Simulation summary

Va_{Sn} in orthorhombic La2SnS5 (space group Pbam, no. 55) (in the growth that favours it most) was studied in r2SCAN with HSE06 band edges, where its formation energy with Fermi level at valence band top (charge 0) equals 2.00 eV, its formation energy with Fermi level at valence band top (charge -1) equals 3.13 eV and its formation energy with Fermi level at valence band top (charge -2) equals 3.62 eV. Sm on Sr's site in SrMgF4 (space group Cmc21) was studied in HSE06 (remark: further charges may be stable; 4f levels left out), where its transition level above valence band (+1/0) equals 8.45 eV and its transition level below conduction band (+1/0) equals 0.68 eV. Within r2SCAN, a vacancy of Ga next to a vacancy of O in InGaZnO4 (space group P2/m) (an ordered alloy) (remark: the host may rearrange around v_Ga–v_O(+2); a lower state of v_Ga–v_O(+2) may be missing) is found to have a transition level above valence band (+2/0) of -0.16 eV. Bi_{i} in rhombohedral Bi3ScO6 (space group R-3, no. 148) was studied in r2SCAN with HSE06 band edges (remark: further charges may be stable), where its transition level above valence band (+3/+1) equals 1.72 eV, its transition level below conduction band (+3/+1) equals 1.75 eV, its transition level above valence band (+1/-1) equals 2.28 eV and its transition level below conduction band (+1/-1) equals 1.18 eV. Within r2SCAN+rVV10, Va_{Te}^{×} in trigonal GeSiTe3 (space group P-31m, no. 162) (Te-rich) is found to have a formation energy of 1.48 eV. Within r2SCAN with HSE06 band edges, H_{i} in wurtzite GaN (in the growth that favours it most) is found to have a formation energy with Fermi level at valence band top (charge +1) of 0.31 eV and a formation energy with Fermi level at valence band top (charge -1) of 5.68 eV. Within r2SCAN, the (110) surface of CoN (space group F-43m) (ending in half a plane of CoN over CoN) is found to have a surface energy of 1.61 J/m2. Within HSE06, Va_{O} in orthorhombic CaNb2O4 (space group Pbcm, no. 57) (site 4d at 0.49 0.64 0.25) is found to have a zero phonon line (hole capture at charge -1) of 1.40 eV, a relaxation energy (hole capture at charge -1) of 0.29 eV, a mean phonon energy (hole capture at charge -1) of 55 meV, a lower bound on the Huang Rhys factor (hole capture at charge -1) of 5.2, a classical barrier to nonradiative capture (hole capture at charge -1) of 1.07 eV and an emission peak if radiative (hole capture at charge -1) of 1.11 eV. Co_{Mg} in tetragonal MgGeP2 (space group I-42d, no. 122) was studied in r2SCAN with HSE06 band edges, where its transition level above valence band (+1/0) equals 0.16 eV, its transition level below conduction band (+1/0) equals 1.95 eV, its transition level above valence band (0/-1) equals 1.41 eV and its transition level below conduction band (0/-1) equals 0.70 eV. Li on Ca's site in BaCaMgSbP (space group Cmc21) was studied in r2SCAN+rVV10 with HSE06 band edges (remark: further charges may be stable), where its unpaired electrons (charge 0) equals 1 and its unpaired electrons (charge -1) equals 0.00. Va_{As}^{×} in c-BAs (As-rich) was studied in r2SCAN, where its formation energy equals 5.84 eV. the (010) orthorhombic SnB4S7 surface (space group Pmn21, no. 31) (Sn termination above B2S2, from the bulk band edges) was studied in HSE06, where its electron affinity equals 2.09 eV. Within r2SCAN, the (110) tetragonal NiIrO4 surface (space group I41md, no. 109) (2 O termination above NiIr) is found to have a surface energy of 1.71 J/m2. Cl on Te's site next to Cl on Te's site in ZnTe (space group F-43m) was studied in r2SCAN, where its lowest energy found relative to the nearest pair (charge +2, 6.11 Å apart) equals -0.02 eV. the (001) T′-La2CuO4 surface (space group I4/mmm, no. 139) (a half-occupied layer of CuO2 termination above La) was studied in r2SCAN, where its moment within spheres of topmost atoms (Cu) equals 0.44 μB. Within r2SCAN+rVV10, the (100) triclinic Mn3Sb4(N2H4)2(OH)2S8 surface (space group P-1, no. 2) (SbH2S termination above H, from the bulk band edges) is found to have an ionization energy of 4.43 eV.